r²SCAN+rVV10 gives rhombohedral BBr$_2$Zr$_2$ (space group R$\bar{3}$m) a plasma frequency of 3.58 eV, an rms band velocity at the Fermi level of 6.51 ×10⁵ m/s, a ρλ of 25.0 ×10⁻¹⁶ Ω m², a smallest principal plasma frequency of 0.56 eV, a ħω_p (max) of 4.37 eV and a resistivity–mean free path product along the best axis of 16.8 ×10⁻¹⁶ Ω m².